Computed values

Task: estimate the r2SCAN result for hexagonal LaPt$_2$In in P6$_3$/mmc.
Answer: volume-normalised absorption cross-section of a small spherical particle in water over 400–700 nm 22 μm²/μm³ and volume-normalised absorption cross-section of a small spherical particle in water over 700–1350 nm 5.8 μm²/μm³

Q: What does r2SCAN give for hexagonal Nb$_3$GaC$_2$ in P6$_3$/mmc?
A: The volume-normalised absorption cross-section of a small spherical particle in water over 400–700 nm is 12 μm²/μm³ and the volume-normalised absorption cross-section of a small spherical particle in water over 700–1350 nm is 2.6 μm²/μm³.

Task: estimate the r2SCAN result for La2Ag3In in Fmmm.
Answer: volume-normalised absorption cross-section of a small spherical particle in water over 400–700 nm 27 μm²/μm³ and volume-normalised absorption cross-section of a small spherical particle in water over 700–1350 nm 5.7 μm²/μm³

Task: estimate the r2SCAN result for BiGaAsO6 in P-31c.
Answer: volume-normalised absorption cross-section of a small spherical particle in water over 400–700 nm 16 μm²/μm³ and volume-normalised absorption cross-section of a small spherical particle in water over 700–1350 nm 12 μm²/μm³

Q: What does r2SCAN give for hexagonal Hf$_4$SiN$_3$ in P6$_3$/mmc?
A: The volume-normalised absorption cross-section of a small spherical particle in water over 400–700 nm is 19 μm²/μm³ and the volume-normalised absorption cross-section of a small spherical particle in water over 700–1350 nm is 3.6 μm²/μm³.

Q: What does r2SCAN give for TaRuRhGa in I-4m2?
A: The volume-normalised absorption cross-section of a small spherical particle in water over 400–700 nm is 6.7 μm²/μm³ and the volume-normalised absorption cross-section of a small spherical particle in water over 700–1350 nm is 4.5 μm²/μm³.

Q: What does r2SCAN give for NbCo in Pnma?
A: The volume-normalised absorption cross-section of a small spherical particle in water over 400–700 nm is 8.8 μm²/μm³ and the volume-normalised absorption cross-section of a small spherical particle in water over 700–1350 nm is 3.0 μm²/μm³.

Task: estimate the r2SCAN result for L12 ThIn$_3$.
Answer: volume-normalised absorption cross-section of a small spherical particle in water over 400–700 nm 18 μm²/μm³ and volume-normalised absorption cross-section of a small spherical particle in water over 700–1350 nm 4.1 μm²/μm³

Q: What does r2SCAN give for shandite Rh$_3$Tl$_2$S$_2$?
A: The volume-normalised absorption cross-section of a small spherical particle in water over 400–700 nm is 17 μm²/μm³ and the volume-normalised absorption cross-section of a small spherical particle in water over 700–1350 nm is 4.1 μm²/μm³.

Task: estimate the r2SCAN result for orthorhombic Zr$_4$AgAuN$_2$ in Amm2.
Answer: volume-normalised absorption cross-section of a small spherical particle in water over 400–700 nm 18 μm²/μm³ and volume-normalised absorption cross-section of a small spherical particle in water over 700–1350 nm 4.5 μm²/μm³

Q: What does r2SCAN give for orthorhombic La$_3$Rh$_2$Ge$_3$ in Cmcm?
A: The volume-normalised absorption cross-section of a small spherical particle in water over 400–700 nm is 16 μm²/μm³ and the volume-normalised absorption cross-section of a small spherical particle in water over 700–1350 nm is 6.6 μm²/μm³.

Q: What does r2SCAN+rVV10 give for monoclinic La$_3$Te$_2$S$_2$ in C2/m?
A: The volume-normalised absorption cross-section of a small spherical particle in water over 400–700 nm is 4.0 μm²/μm³ and the volume-normalised absorption cross-section of a small spherical particle in water over 700–1350 nm is 7.8 μm²/μm³.

Task: estimate the r2SCAN result for SrCaGe2 in Pmc21.
Answer: volume-normalised absorption cross-section of a small spherical particle in water over 400–700 nm 11 μm²/μm³ and volume-normalised absorption cross-section of a small spherical particle in water over 700–1350 nm 4.7 μm²/μm³

Q: What does r2SCAN give for tetragonal Ir$_2$HfIn in I4/mmm?
A: The volume-normalised absorption cross-section of a small spherical particle in water over 400–700 nm is 13 μm²/μm³ and the volume-normalised absorption cross-section of a small spherical particle in water over 700–1350 nm is 2.4 μm²/μm³.

Q: What does r2SCAN give for tetragonal Sr$_2$RhCu$_3$Sn$_4$ in P$\bar{4}$m2?
A: The volume-normalised absorption cross-section of a small spherical particle in water over 400–700 nm is 26 μm²/μm³ and the volume-normalised absorption cross-section of a small spherical particle in water over 700–1350 nm is 4.7 μm²/μm³.

Task: estimate the r2SCAN result for cubic Zn$_4$InSn in F$\bar{4}$3m.
Answer: volume-normalised absorption cross-section of a small spherical particle in water over 400–700 nm 2.3 μm²/μm³ and volume-normalised absorption cross-section of a small spherical particle in water over 700–1350 nm 0.59 μm²/μm³

Task: estimate the r2SCAN result for tetragonal Sc$_2$MgZrC in P4/mmm.
Answer: volume-normalised absorption cross-section of a small spherical particle in water over 400–700 nm 16 μm²/μm³ and volume-normalised absorption cross-section of a small spherical particle in water over 700–1350 nm 5.7 μm²/μm³

Task: estimate the r2SCAN result for Rh2TiIn in I4/mmm.
Answer: volume-normalised absorption cross-section of a small spherical particle in water over 400–700 nm 9.0 μm²/μm³ and volume-normalised absorption cross-section of a small spherical particle in water over 700–1350 nm 4.9 μm²/μm³

Q: What does r2SCAN give for Ba2AuZn4Ga3 in P-4m2?
A: The volume-normalised absorption cross-section of a small spherical particle in water over 400–700 nm is 19 μm²/μm³ and the volume-normalised absorption cross-section of a small spherical particle in water over 700–1350 nm is 5.3 μm²/μm³.

Task: estimate the r2SCAN result for cubic ZrRuPtZn in F$\bar{4}$3m.
Answer: volume-normalised absorption cross-section of a small spherical particle in water over 400–700 nm 11 μm²/μm³ and volume-normalised absorption cross-section of a small spherical particle in water over 700–1350 nm 4.3 μm²/μm³

Task: estimate the r2SCAN result for Ca3Pt3Al8 in C2/m.
Answer: volume-normalised absorption cross-section of a small spherical particle in water over 400–700 nm 17 μm²/μm³ and volume-normalised absorption cross-section of a small spherical particle in water over 700–1350 nm 4.5 μm²/μm³

Task: estimate the r2SCAN result for hexagonal Fe$_2$Ga in P6$_3$/mmc.
Answer: volume-normalised absorption cross-section of a small spherical particle in water over 400–700 nm 19 μm²/μm³ and volume-normalised absorption cross-section of a small spherical particle in water over 700–1350 nm 6.0 μm²/μm³

Q: What does r2SCAN give for tetragonal Ca$_2$Rh$_4$GeP$_3$ in P$\bar{4}$m2?
A: The volume-normalised absorption cross-section of a small spherical particle in water over 400–700 nm is 25 μm²/μm³ and the volume-normalised absorption cross-section of a small spherical particle in water over 700–1350 nm is 5.7 μm²/μm³.

Task: estimate the r2SCAN result for orthorhombic ScNi$_2$B$_4$ in Immm.
Answer: volume-normalised absorption cross-section of a small spherical particle in water over 400–700 nm 15 μm²/μm³ and volume-normalised absorption cross-section of a small spherical particle in water over 700–1350 nm 4.7 μm²/μm³

Q: What does r2SCAN give for tetragonal SrAgIn$_5$ in P4/mmm?
A: The volume-normalised absorption cross-section of a small spherical particle in water over 400–700 nm is 14 μm²/μm³ and the volume-normalised absorption cross-section of a small spherical particle in water over 700–1350 nm is 2.7 μm²/μm³.

Task: estimate the r2SCAN result for orthorhombic Cu$_3$Zn$_4$Ga in Pmma.
Answer: volume-normalised absorption cross-section of a small spherical particle in water over 400–700 nm 9.5 μm²/μm³ and volume-normalised absorption cross-section of a small spherical particle in water over 700–1350 nm 3.6 μm²/μm³

Task: estimate the r2SCAN result for LaPd6In in P4/mmm.
Answer: volume-normalised absorption cross-section of a small spherical particle in water over 400–700 nm 14 μm²/μm³ and volume-normalised absorption cross-section of a small spherical particle in water over 700–1350 nm 4.0 μm²/μm³

Q: What does r2SCAN give for cubic YScFe$_4$ in F$\bar{4}$3m?
A: The volume-normalised absorption cross-section of a small spherical particle in water over 400–700 nm is 15 μm²/μm³ and the volume-normalised absorption cross-section of a small spherical particle in water over 700–1350 nm is 4.6 μm²/μm³.

Task: estimate the r2SCAN result for orthorhombic SrRhGa$_2$ in Cmcm.
Answer: volume-normalised absorption cross-section of a small spherical particle in water over 400–700 nm 29 μm²/μm³ and volume-normalised absorption cross-section of a small spherical particle in water over 700–1350 nm 5.3 μm²/μm³

Q: What does r2SCAN give for tetragonal BaAu$_8$Zn$_4$ in I4/mmm?
A: The volume-normalised absorption cross-section of a small spherical particle in water over 400–700 nm is 23 μm²/μm³ and the volume-normalised absorption cross-section of a small spherical particle in water over 700–1350 nm is 2.6 μm²/μm³.

Q: What does r2SCAN give for rhombohedral Ba$_2$Mg$_6$ZnIn in R$\bar{3}$m?
A: The volume-normalised absorption cross-section of a small spherical particle in water over 400–700 nm is 17 μm²/μm³ and the volume-normalised absorption cross-section of a small spherical particle in water over 700–1350 nm is 4.2 μm²/μm³.

Task: estimate the r2SCAN result for hexagonal NbRhZn in P$\bar{6}$2m.
Answer: volume-normalised absorption cross-section of a small spherical particle in water over 400–700 nm 11 μm²/μm³ and volume-normalised absorption cross-section of a small spherical particle in water over 700–1350 nm 4.1 μm²/μm³